Calculated properties

bare (110) face of tungsten, HfCl4 adsorbed on a full inhibitor layer of (dimethylamino)dimethyl(3,3,3-trifluoropropyl)silane (bound by SiMe2(C2H4CF3)(NMe2) → SiC6H13NF3* + CH3*; 1.3 per nm²), less one molecule per cell,, surface cell area 1.48 nm², p = 10 Pa by transition-state theory on rev-vdW-DF2//r²SCAN+rVV10 (remark: not checked against measurements; with estimated vibrations) -> log10 θeq of the intact molecule at 250 °C, neglecting reactions 0.0
TiN(100) (clean surface), Mo(CO)6 adsorbed on a full inhibitor layer of acetylacetone (enol) (bound by Hacac → C5H7O2* + ½ H2; 3.4 per nm²), less one molecule per cell,, surface cell area 1.78 nm², p = 10 Pa by transition-state theory on rev-vdW-DF2//r²SCAN+rVV10 (remark: not checked against measurements; with estimated vibrations) -> log10 θeq of the intact molecule at 250 °C, neglecting reactions -10.9
wurtzite CoO(0001) with 5.7 bridging OH per nm² (a model of cobalt's native oxide), MoO2Cl2 adsorbed on a full inhibitor layer of 3-hexyne (bound by hexyne + H* → C6H11*; 2.8 per nm²), less one molecule per cell,, 1.40 nm² cell, gas at 10 Pa by transition-state theory on rev-vdW-DF2//r²SCAN+rVV10 (remark: not checked against measurements; this method nearly closes the oxide's gap; with estimated vibrations) -> log10 θeq of the intact molecule at 400 °C, neglecting reactions -0.1
a-HfO2 (6.7 OH/nm²), trichloro(cyclopentadienyl)hafnium adsorbed on a full inhibitor layer of butanethiol (bound by BuSH + OH* → C4H9S* + H2O; 3.3 per nm²), less one molecule per cell,, surface cell area 1.19 nm², p = 10 Pa by transition-state theory on rev-vdW-DF2//r²SCAN+rVV10 (remark: not checked against measurements; one patch of a glass that a learned potential made; with estimated vibrations) -> log10 θeq of the intact molecule at 250 °C, neglecting reactions -1.7
Si0.5Ge0.5(100) with OH on each dimer's Si and H on its Ge, on alternate sides of the row, RuO4 adsorbed, surface cell area 1.22 nm², p = 10 Pa by transition-state theory on HSE06-D3(BJ)//r²SCAN+rVV10 (remark: not checked against measurements; a lower, reacted state exists; an electron probably moves on adsorption; one random arrangement of the alloy) -> log10 θeq of the intact molecule at 250 °C, neglecting reactions -5.7
amorphous MoO3, OH coverage 4.1 nm⁻² (native MoOx model), bis(ethylcyclopentadienyl)ruthenium adsorbed on a full inhibitor layer of pyridine (bound by pyridine → C5H4N* + H*; 2.0 per nm²), surface cell area 1.46 nm², p = 10 Pa by transition-state theory on optB88-vdW//r²SCAN+rVV10 (remark: not checked against measurements; a structure isn't fully relaxed; one patch of a glass that a learned potential made; with estimated vibrations) -> log10 θeq of the intact molecule at 250 °C, neglecting reactions -2.3
amorphous Al2O3 with 7.2 OH per nm², (cyclopentadienyl)indium adsorbed on a full inhibitor layer of (dimethylamino)trimethylsilane (bound by SiMe3(NMe2) + H* → SiC3H9* + C2H7N; 2.7 per nm²), less one molecule per cell,, 1.11 nm² cell, gas at 10 Pa by transition-state theory on optB88-vdW//r²SCAN+rVV10 (remark: not checked against measurements; one patch of a glass that a learned potential made; the slab has a lower form; with estimated vibrations) -> log10 θeq of the intact molecule at 250 °C, neglecting reactions -3.0
bare (0001) face of ruthenium, tris(dimethylamino)silane adsorbed on a full inhibitor layer of butanethiol (bound by BuSH → C4H9S* + ½ H2; 5.7 per nm²), less one molecule per cell,, surface cell area 1.57 nm², p = 10 Pa by transition-state theory on rev-vdW-DF2//r²SCAN+rVV10 (remark: not checked against measurements; with estimated vibrations) -> log10 θeq of the intact molecule at 250 °C, neglecting reactions -10.1
bare Mo(110), tris(tert-butoxy)(hydroxy)silane adsorbed on a full inhibitor layer of (dimethylamino)trimethylsilane (bound by SiMe3(NMe2) → SiC5H14N* + ½ H2; 2.0 per nm²), 1.54 nm² cell, gas at 10 Pa by transition-state theory on optB88-vdW//r²SCAN+rVV10 (remark: not checked against measurements; with estimated vibrations) -> log10 θeq of the intact molecule at 250 °C, neglecting reactions -7.1
bare (111) face of copper, tetrakis(dimethylamido)hafnium adsorbed on a full inhibitor layer of octylphosphonic acid (bound by OctPO3H2 → PC8H18O3* + ½ H2; 5.4 per nm²), surface cell area 1.48 nm², p = 10 Pa by transition-state theory on rev-vdW-DF2//r²SCAN+rVV10 (remark: not checked against measurements; with estimated vibrations) -> log10 θeq of the intact molecule at 250 °C, neglecting reactions -11.6
bare cubic TaN(100), distorted, MoO2Cl2 adsorbed on a full inhibitor layer of (dimethylamino)trimethylsilane (bound by SiMe3(NMe2) → SiC5H14N* + ½ H2; 1.9 per nm²), less one molecule per cell,, 1.54 nm² cell, gas at 10 Pa by transition-state theory on r²SCAN+rVV10 (remark: not checked against measurements; a better pose may have been missed; its electronic state is in doubt; the ideal slab's distortion is peculiar to this cell; with estimated vibrations) -> log10 θeq of the intact molecule at 400 °C, neglecting reactions 0.0
amorphous Si3N4 with 4.3 NH2 and 4.3 NH per nm², tetrakis(dimethylamido)hafnium adsorbed on a full inhibitor layer of octylphosphonic acid (bound by OctPO3H2 + NH2* → PC8H18O3* + NH3; 4.3 per nm²), 1.16 nm² cell, gas at 10 Pa by transition-state theory on HSE06-D3(BJ)//r²SCAN+rVV10 (remark: not checked against measurements; one patch of a glass that a learned potential made; the slab has a lower form; with estimated vibrations) -> log10 θeq of the intact molecule at 250 °C, neglecting reactions -10.4
bare Pt(111), HfCl4 adsorbed on a full inhibitor layer of butylphosphonic acid (bound by BuPO3H2 → PC4H10O3* + ½ H2; 4.8 per nm²), less one molecule per cell,, 1.67 nm² cell, gas at 10 Pa by transition-state theory on optB88-vdW//r²SCAN+rVV10 (remark: not checked against measurements; the reference layer relaxed to a lower form; with estimated vibrations) -> log10 θeq of the intact molecule at 250 °C, neglecting reactions 0.0
H-terminated 4H-SiC(0001) (one H per surface Si atom), bis(ethylbenzene)molybdenum adsorbed, surface cell area 0.98 nm², p = 10 Pa by transition-state theory on r²SCAN+rVV10 (remark: not checked against measurements; a structure isn't fully relaxed; crowded by its periodic images; on the hexagonally stacked one of this polytype's two terraces) -> log10 θeq of the intact molecule at 250 °C, neglecting reactions -7.5
Ru(0001) surface covered by disordered RuO2 with 3.8 OH/nm² (Ru native-oxide model), tetrakis(dimethylamido)titanium adsorbed, surface cell area 1.57 nm², p = 10 Pa by transition-state theory on r²SCAN+rVV10 (remark: not checked against measurements; includes a change of the surface's moments; includes a rearrangement of the surface; one patch of a glass that a learned potential made) -> log10 θeq of the intact molecule at 250 °C, neglecting reactions 0.0
hydroxylated ZrO2(-111) in the monoclinic phase, with 4.5 bridging OH/nm², tricarbonyl(cycloheptatriene)molybdenum adsorbed, surface cell area 1.33 nm², p = 10 Pa by transition-state theory on r²SCAN+rVV10 (remark: not checked against measurements; a lower, reacted state exists; includes a rearrangement of the surface) -> log10 θeq of the intact molecule at 250 °C, neglecting reactions -4.6
a-SiO2 (4.1 OH/nm²), bis(ethylcyclopentadienyl)ruthenium adsorbed on a full inhibitor layer of (tert-butyl)(dimethylamino)dimethylsilane (bound by SiMe2(tBu)(NMe2) + H* → SiC6H15* + C2H7N; 2.1 per nm²), less one molecule per cell,, surface cell area 1.45 nm², p = 10 Pa by transition-state theory on rev-vdW-DF2//r²SCAN+rVV10 (remark: not checked against measurements; one patch of a glass that a learned potential made; the slab has a lower form; with estimated vibrations) -> log10 θeq of the intact molecule at 250 °C, neglecting reactions -7.5
hydroxylated wurtzite ZnO(0001), with 5.6 bridging OH per nm², bis(cyclopentadienyl)ruthenium adsorbed, 1.08 nm² cell, gas at 10 Pa by transition-state theory on r²SCAN+rVV10 (remark: not checked against measurements; the polar slab has an unscreened field) -> log10 θeq of the intact molecule at 250 °C, neglecting reactions -5.1
hydroxylated h-La2O3(0001) with 10.0 OH nm⁻², (cyclopentadienyl)tris(dimethylamido)hafnium adsorbed, surface cell area 1.20 nm², p = 10 Pa by transition-state theory on HSE06-D3(BJ)//r²SCAN+rVV10 (remark: not checked against measurements; includes a rearrangement of the surface; the slab has a lower form; the surface has many forms, and lower ones may exist) -> log10 θeq of the intact molecule at 250 °C, neglecting reactions -4.1
amorphous TiO2 carrying chemisorbed O-Ru(EtCp)* (from Ru(EtCp)(NC4H4) + O-H*, pyrrole eliminated), 4.1 OH per nm², H2 adsorbed, surface cell area 1.46 nm², p = 10 Pa by transition-state theory on optB88-vdW//r²SCAN+rVV10 (remark: not checked against measurements; one patch of a glass that a learned potential made) -> log10 θeq of the intact molecule at 250 °C, neglecting reactions -9.3
bare (111) face of rhodium, tricarbonyl(trimethylenemethane)ruthenium adsorbed on a full inhibitor layer of aniline (bound by aniline → C6H6N* + ½ H2; 3.0 per nm²), less one molecule per cell,, surface cell area 0.99 nm², p = 10 Pa by transition-state theory on optB88-vdW//r²SCAN+rVV10 (remark: not checked against measurements; its electronic state is in doubt; r2SCAN+rVV10's magnetism here may be an artefact; with estimated vibrations) -> log10 θeq of the intact molecule at 250 °C, neglecting reactions -6.2
rutile SnO2(110) bearing 4.7 on-top (terminal) OH and 4.7 bridging OH per square nanometre, bis(cyclopentadienyl)ruthenium adsorbed, surface cell area 1.29 nm², p = 10 Pa by transition-state theory on rev-vdW-DF2//r²SCAN+rVV10 (remark: not checked against measurements; an electron probably moves on adsorption; sensitive to the slab's thickness) -> log10 θeq of the intact molecule at 250 °C, neglecting reactions -7.3
uncovered WC(0001) terminated by W, tricarbonyl(trimethylenemethane)ruthenium adsorbed on a full inhibitor layer of (dimethylamino)trimethylsilane (bound by SiMe3(NMe2) → SiC4H12N* + CH3*; 1.1 per nm²), surface cell area 0.88 nm², p = 10 Pa by transition-state theory on rev-vdW-DF2//r²SCAN+rVV10 (remark: not checked against measurements; with estimated vibrations) -> log10 θeq of the intact molecule at 250 °C, neglecting reactions 0.0
bare TiC(100), (cyclopentadienyl)tris(dimethylamido)hafnium adsorbed, 1.21 nm² cell, gas at 10 Pa by transition-state theory on rev-vdW-DF2//r²SCAN+rVV10 (remark: not checked against measurements) -> log10 θeq of the intact molecule at 250 °C, neglecting reactions -7.3